According to r2SCAN meta-GGA, Sn2Ta3C2 (space group P63/mmc) has a magnetic moment of 0.00 μB/atom. According to r2SCAN meta-GGA, Ni2TiZrGe2 (space group P-4m2) has a magnetic moment of 0.00 μB/atom. According to r2SCAN meta-GGA, Ti7C6N (space group C2/m) has a magnetic moment of 0.00 μB/atom. At the r2SCAN meta-GGA level, Nb16Ca6TlRbO32 (space group P2) shows a magnetic moment of 0.00 μB/atom. At the r2SCAN+rVV10 level, Mg3As2 (space group Ia-3) shows a magnetic moment of 0.00 μB/atom. At the r2SCAN meta-GGA level, Cu2Ti12Li6B32Br (space group R-3m) shows a magnetic moment of 0.00 μB/atom. At the r2SCAN meta-GGA level, SrTe2O7 (space group Imma) shows a magnetic moment of 0.00 μB/atom. According to r2SCAN meta-GGA, SnMg2O4 (space group Pbam) has a magnetic moment of 0.00 μB/atom.